rutile (TiO₂), under +2.25% shear between [100] and [001]; GW (G₀W₀@PBE); calculated E_g: 3.1 eV [expt.: unstrained TiO2 (rutile, P42/mnm): band gap 3.0 eV]
Mo₃Sn in Pm3̄n, using the Nb₃Sn cell parameters; PBEsol; calculated E_g: 0.0 eV
Ca₂BiTaO₆ in P4/mmm, using the Sr₂BiTaO₆ cell parameters; LDA; calculated E_g: 0.0 eV
SnGeSSe, two-dimensional (2D) nanosheet; PBEsol; calculated E_g: 0.8 eV